[harmonic transition-state theory on optB88-vdW//rev-vdW-DF2] the reaction CNH2* → CNH* + H* on Ni/Si-terminated NiSi(111) (remark: the same calculation in rev-vdW-DF2 missed its lab check on barriers): log10 k_fwd (s⁻¹) at 200 °C = 6.6, log10 k_fwd (s⁻¹) at 300 °C = 7.8, log10 k_fwd (s⁻¹) at 400 °C = 8.6, log10(k_rev/s⁻¹) at 300 °C, per site at unit coverages = 3.5
[harmonic transition-state theory on optB88-vdW//rev-vdW-DF2] reaction Ir(hfac)* → Ir* + hfac* on Ir(211), hfac: hexafluoroacetylacetonate (remark: the same calculation in rev-vdW-DF2 missed its lab check on barriers; the barrier may be too low, as DFT didn't follow the whole path): log10 k_fwd (s⁻¹) at 200 °C = 6.2, log10 k_fwd (s⁻¹) at 300 °C = 7.4, log10 k_fwd (s⁻¹) at 400 °C = 8.3, log10(k_rev/s⁻¹) at 300 °C, per site at unit coverages = 6.9
[harmonic transition-state theory on r²SCAN+rVV10//rev-vdW-DF2] H-H bond scission in adsorbed H2 to give 2 H* on Rh(111) precovered by 6.0 I nm⁻², simulation cell of 1.01 nm² in the surface plane (remark: the same calculation in rev-vdW-DF2 missed its lab check on clean surfaces' barriers; the slab's lower magnetic state isn't used): log10 k_fwd (s⁻¹) at 200 °C = 12.8, log10 k_fwd (s⁻¹) at 300 °C = 12.8, log10 k_fwd (s⁻¹) at 400 °C = 12.8, log10(k_rev/s⁻¹) at 300 °C, per site at unit coverages = 10.6, log10 of the reactive sticking coefficient at 300 °C, neglecting site blocking by the layer = 0.0
[harmonic transition-state theory on optB88-vdW//rev-vdW-DF2] dissociation of Si2H6* into SiH3SiH2* and H* on the Si-terminated C54 TiSi2(111) surface precovered with 10.3 Cl atoms/nm², simulation cell of 1.36 nm² in the surface plane (remark: the same calculation in rev-vdW-DF2 missed its lab check on clean surfaces' barriers; the surface itself rearranges; the layer rearranges into a lower form than its reference; an adsorbed state may be short-lived; it may split as it lands; the layer has a lower arrangement that the search missed; the barrier may be too high, as the path starts above the reactants' lowest state; counts from the reactant's rearranged layer; the top may be too high, as its layer is in a higher form than the reactant's; may include a further rebuilding of the surface): log10 k_fwd (s⁻¹) at 200 °C = -5.4, log10 k_fwd (s⁻¹) at 300 °C = -2.5, log10 k_fwd (s⁻¹) at 400 °C = -0.4
[harmonic transition-state theory on r²SCAN+rVV10//rev-vdW-DF2] elementary step SiO* → O* + Si* on the Si-terminated NbSi2(10-12) slab (remark: the same calculation in rev-vdW-DF2 missed its lab check on barriers; the surface itself rearranges): log10 k_fwd (s⁻¹) at 200 °C = 8.7, log10 k_fwd (s⁻¹) at 300 °C = 9.5, log10 k_fwd (s⁻¹) at 400 °C = 10.0, log10(k_rev/s⁻¹) at 300 °C, per site at unit coverages = 5.8, base-10 logarithm of the reactive sticking coefficient at 300 °C = 0.0
[harmonic transition-state theory on rev-vdW-DF2] surface reaction CH3NC_ads → CH2NC_ads + H_ads on RhAl(110), Al/Rh termination (remark: this method missed its lab check on barriers; the barrier may be too low, as DFT didn't follow the whole path): log10 k_fwd (s⁻¹) at 200 °C = -1.0, log10 k_fwd (s⁻¹) at 300 °C = 1.2, log10 k_fwd (s⁻¹) at 400 °C = 2.8, log10(k_rev/s⁻¹) at 300 °C, per site at unit coverages = 7.2
[harmonic transition-state theory on rev-vdW-DF2] CHCHCHCHCH(ads) → CHCHCHCH(ads) + CH(ads) on hexagonal MoSi2(10-11) (Si termination) (remark: this method missed its lab check on barriers): log10 k_fwd (s⁻¹) at 200 °C = 1.7, log10 k_fwd (s⁻¹) at 300 °C = 3.6, log10 k_fwd (s⁻¹) at 400 °C = 5.0, log10(k_rev/s⁻¹) at 300 °C, per site at unit coverages = 2.9
[harmonic transition-state theory on RPBE//rev-vdW-DF2] reaction Cu(Cp)* + H* → Cu* + CpH* on Al-terminated θ-CuAl2(001) (remark: the saddle is only one stage's, and another may be higher; DFT didn't follow the whole path): log10(k_f/s⁻¹) at 200 °C, per site at unit coverages = 1.4, log10(k_f/s⁻¹) at 300 °C, per site at unit coverages = 3.3, log10(k_f/s⁻¹) at 400 °C, per site at unit coverages = 4.6
[harmonic transition-state theory on r²SCAN+rVV10//rev-vdW-DF2] the reaction CH2N* → CH2* + N* on Ru(10-15) (remark: the same calculation in rev-vdW-DF2 missed its lab check on barriers): log10 k_fwd (s⁻¹) at 200 °C = 4.1, log10 k_fwd (s⁻¹) at 300 °C = 5.7, log10 k_fwd (s⁻¹) at 400 °C = 6.9, log10(k_rev/s⁻¹) at 300 °C, per site at unit coverages = 1.3
[harmonic transition-state theory on RPBE//rev-vdW-DF2] CH3CH2CH2C(ads) → CH3CH2CHC(ads) + H(ads) on the W(110) surface: log10 k_fwd (s⁻¹) at 200 °C = 8.5, log10 k_fwd (s⁻¹) at 300 °C = 9.3, log10 k_fwd (s⁻¹) at 400 °C = 9.9, log10(k_rev/s⁻¹) at 300 °C, per site at unit coverages = 8.3
[harmonic transition-state theory on r²SCAN+rVV10//rev-vdW-DF2] surface reaction ScCl3* + AlH2* ⟶ AlH2Cl* + ScCl2* on the Al/Sc-terminated Al3Sc(111) slab (remark: the same calculation in rev-vdW-DF2 missed its lab check on barriers; the saddle is only one stage's, and another may be higher; DFT didn't follow the whole path): log10(k_f/s⁻¹) at 200 °C, per site at unit coverages = 3.0, log10(k_f/s⁻¹) at 300 °C, per site at unit coverages = 4.8, log10(k_f/s⁻¹) at 400 °C, per site at unit coverages = 6.1, log10(k_rev/s⁻¹) at 300 °C, per site at unit coverages = 13.1
[harmonic transition-state theory on rev-vdW-DF2] the reaction Al(CH3)2Cl* → Al(CH3)2* + Cl* on Cu(111) (remark: this method missed its lab check on barriers): log10 k_fwd (s⁻¹) at 200 °C = 10.7, log10 k_fwd (s⁻¹) at 300 °C = 11.2, log10 k_fwd (s⁻¹) at 400 °C = 11.6, log10(k_rev/s⁻¹) at 300 °C, per site at unit coverages = 12.1, base-10 logarithm of the reactive sticking coefficient at 300 °C = 0.0